DFT results

compound & symmetry & method & Re(ε) at 633 nm & dielectric loss factor ε″ at 633 nm wavelength \\
\hline
Ag5 Te4 & I4/m & r²SCAN & 3.8 & 8.5 \\
Y2GeSe & R-3m & r2SCAN+rVV10 & 4.8 & 10 \\
Ba2BiTeO6 & Fm-3m & r²SCAN & 5.1 & 0.59 \\
Bi4 C3 Y10 & I4/mmm & r2SCAN+rVV10 & 2.1 & 6.3 \\
Cu2 Ho1 In1 & Fm$\bar{3}$m & r²SCAN & 1.7 & 16 \\
Ba1 Pd1 Sr1 & Imma & r²SCAN & -3.9 & 8.8 \\
Ge2 Sr2 Zn1 & C2/m & r²SCAN & 13 & 18 \\
La2Ru2Al & Immm & r²SCAN & 5.5 & 21 \\